DFT results

chalcopyrite-type zinc silicon diphosphide, Pb_Si, 1 in every 8 substituted by TM (remark: doubtful: it includes the strain energy of another functional's geometry) -> substitution energy E_sub 1.9 eV
Mg2SiO4 (Cmc21), Cr substituting for Si, 1 in 6 by r²SCAN -> substitution energy E_sub 2.2 eV
AgMg4Rh (P4/mmm, tetragonal), Zn_Ag, 1 in every 4 substituted by r²SCAN (remark: doubtful) -> substitution energy E_sub 0.3 eV
S5Se3TaW3 (P3m1, trigonal), Mo_W (site 1 of 3), 1 in every 9 substituted by HSE06+D3(BJ) -> substitution energy E_sub -0.2 eV
S7TeW4 (Pm, monoclinic), P_S (site 7 of 7), 1 in every 28 substituted by PET-OMAD-S+D3(BJ) (machine-learned potential) -> substitution energy E_sub 1.5 eV
BPt2Sr (P3212, trigonal), Ga_B, 1 in every 9 substituted by GGA-PBEsol -> substitution energy E_sub -0.2 eV
orthorhombic magnesium germanium nitride (Pna21, orthorhombic), Mn_Ge, 1 in every 8 substituted by DFT-LDA (remark: doubtful: it includes the strain energy of another functional's geometry) -> substitution energy E_sub 1.5 eV
tantalum diboride (P-3m1, trigonal), Ga_Ta, 1 in every 18 substituted by HSE (remark: doubtful: it includes the strain energy of another functional's geometry) -> substitution energy E_sub 4.2 eV